Within PBEsol on r2SCAN+rVV10 geometries, anatase TiO2 (112) (bulk I41/amd, free-standing slab, 6 cation layers) (surface loading of 1 H2O for every 29 Å² of each face) (remark: the same calculation in r2SCAN+rVV10 missed its lab check) is found to have a surface energy (mean of both faces, relative to the crystal and free H2O at 0 K) of 0.22 J m-2 and an E_ads per H2O on the clean slab (negative if exothermic) of -1.204 eV.